crystal	case	theory	remark	energy change on moving the solute from a substitutional site in bulk Rh to the segregation site [eV]
Ag at the Σ5 (310)[001] symmetric tilt grain boundary in fcc Rh	substituting for Rh 1.8 Å from the boundary plane, one solute atom per 0.91 nm²	DFT (r2SCAN)	this method missed its lab check	-0.08